crystal & symmetry & case & experimental value & method & result \\
\hline
ordered Mg0.5Zn0.5Se & R-3m, no. 166 & Cu substitutional on Zn (Cu_{Zn}), site fraction 1/7 & - & PBE & calculated occupied-unoccupied gap 0.000 eV \\
layered hexagonal aluminum nitride(11-20) surface & - & 16.5 Å thick film & AlN (P63mc): ionisation energy = 9.5 eV (air-exposed epitaxial film, unchanged after sputter and anneal, synchrotron ARUPS) & HSE06@PBE & VBM depth below vacuum 5.37 eV \\